First-principles data

CaMg₃Ta₂N₆ [P1, No. 1], at the lattice parameters of CaMg₃As₂N₆; HISS+SOC; calculated VBM–CBM gap 4.66 eV
NiAuSn [I4/mmm], -0.75% uniaxial strain along [100]; DFT-LDA; calculated VBM–CBM gap 0.00 eV